DFT results

Crystal, Symmetry, System, Functional, E_form [eV]
CaCu6As2, P4/mmm, "neutral B interstitial, 36-atom cell, from the pure elements", r2SCAN, 1.67
ordered AlP₀.₁₂₅As₀.₃₇₅Sb₀.₅, Pm, "neutral Sb vacancy (V_Sb) (site 4 of 4), pure-element reservoirs, 32-atom supercell", MACE-MPA-0 (machine-learned potential), 2.66